Calculated properties

Crystal  Space group  Theory  Calculated band gap in one spin channel [eV]
tetragonal Rb4FeTeCl12  P4/mmm  HSE06  3.21
tetragonal Cu2MnAlTe4 (copper manganese aluminum telluride)  I-42m  HSE06  2.19